DFT results

Rb2CuVS4 [Fddd], Ti substituting for V, 1 in 4 / HSE06 / computed largest energy gap near the Fermi level: 2.054 eV / computed HOMO-LUMO energy gap ΔEHL: 0.000 eV / cell spin magnetic moment: 1 Bohr magnetons / largest local spin magnetic moment μ_spin: 0.140 Bohr magnetons
tetragonal Cd1 Cu3 La2 Sn4 [P4̄m2] / r²SCAN / computed band gap Eg: 0.00 eV
Ta2W4GaB7 [C2] / PBEsol (remark: doubtful: it relaxed to a cell whose proportions differ from the given one's by over 8%) / computed band gap Eg: 0.00 eV
orthorhombic Ba1 La1 N1 O1 [Pmc2₁], neutral barium vacancy, calculated in a cell of 32 atoms / PBEsol (remark: doubtful: the moment doesn't fit the electron count, so bands are partly filled on this k-mesh) / cell spin magnetic moment: 1.731 Bohr magnetons / largest local spin magnetic moment μ_spin: 0.251 Bohr magnetons
tetragonal Ni8 Sb1 [I4/mmm], (001) surface, 3.6 Å thick film / PBEsol / mean density of states in a window of roughly ±0.2 eV centred on EF: 1.682 states/eV per atom / spin polarization near the Fermi level: -53.49 % / largest local spin magnetic moment μ_spin: 0.551 Bohr magnetons
monoclinic ordered Zr₀.₅Ti₀.₅MoC₂ [C2/m] / PET-OMat-S (machine-learned potential) / formation energy: -0.48 eV per atom
cubic Co1 Ni1 Zn1 Zr1 [F4̄3m], neutral zirconium vacancy, calculated in a cell of 32 atoms / PBEsol+DMFT / largest lasting magnetic moment of any d shell in the paramagnetic regime: 0.382 Bohr magnetons / largest instantaneous d-shell moment m_inst: 1.468 Bohr magnetons
orthorhombic Ag2 Al1 Au6 [Immm] / HSE06 / formation energy: -0.12 eV per atom